* SnCaBa2Te4 (space group P2/m, No. 10), neutral Ca vacancy defect, 32-atom supercell, elemental reference states: HSE06 (remark: doubtful: it includes the strain energy of another functional's geometry) formation energy 5.9 eV
* PtBr2I2 (space group P-1, No. 2), neutral Br vacancy defect (site 2 of 2), 30-atom supercell, elemental reference states: rVV10 formation energy 1.3 eV
* Zr4ScSe8 (space group R-3m, No. 166), neutral C in an interstitial position, 26-atom supercell, elemental reference states: HSE06 (remark: doubtful: it includes the strain energy of another functional's geometry) formation energy 2.1 eV
* Sr4SbP2 (space group I-42d, No. 122), neutral Xe in an interstitial position, 28-atom supercell, elemental reference states: rMS-RPBEl (remark: doubtful: it includes the strain energy of another functional's geometry) formation energy 1.5 eV